GeTe (R3m, no. 160), polar rhombohedral structure, uniaxial tension along [2-1-10], other stresses relaxed; DFT (r2SCAN) (remark: past the first instability in r2SCAN); Ge-Te bond length (most elongated bond of this type) under a tensile strain of 5%: 3.299 Å; Ge-Te bond length (most elongated bond of this type) under a tensile strain of 7.5%: 3.323 Å; Ge-Te bond length (most elongated bond of this type) under a tensile strain of 10%: 3.354 Å; Ge-Te bond length (most elongated bond of this type) under a tensile strain of 12.5%: 3.393 Å; Ge-Te bond length (most elongated bond of this type) under a tensile strain of 15%: 3.449 Å; Ge-Te bond length (most elongated bond of this type) under a tensile strain of 17.5%: 3.513 Å